Computed values

With r2SCAN, we obtain for Pd3Ni3Ag2AuSn6 (R3) (-2% biaxial strain in the (10-10) plane) a cell volume per atom of 18 Å^3/atom.
With LDA, we obtain for PtAu8 (I4/mmm) a theoretical E$_{gap}$ of 0.0 eV.